DFT results

With rigid-ion Morse (force field), we obtain for ordered Si0.75Ge0.25O2 (C2) a mean atomic volume of 14 Å3/atom.
With SCAN, we obtain for a 2D form of rhombohedral Br3Cr (1-layer) a conduction band minimum below the vacuum level of 4.6 eV.
Calculations on Au3K3Sb2 (R-3m) with LDA yield a calculated band-gap energy of 0.5 eV.
With PBEsol, we obtain for a Li-on-Mg substitution (LiMg) in half-Heusler CuMgSn (1 of 8 replaced) a ΔE_sub of 0.2 eV.